DFT results

According to MACE-MPA-0 (machine-learned potential), orthorhombic NbTaNaKO6 (Pmmm) (remark: doubtful: the cell and its end members may not have kept one structure) has a formation energy referenced to the P4/m phases of Na2TaNbO6 and K2TaNbO6 of 7.357 meV atom⁻¹.